wurtzite AlN (space group P63mc), Hf on Al's site next to Zr on Al's site, charge -1, spin 1/2, about Cs symmetry, nucleus: N with 3 Al at 1.87 to 1.88 Å, 1 Hf at 2.14 Å and 1 Zr at 2.67 Å, 2.67 Å from the atom with the most spin; HSE06 hybrid DFT; principal ¹⁴N hyperfine value (smallest in size) -0.44 MHz; principal ¹⁴N hyperfine value (middle in size) -1.07 MHz; principal ¹⁴N hyperfine value (largest in size) 4.16 MHz; core-polarization part of the isotropic ¹⁴N hyperfine coupling -1.53 MHz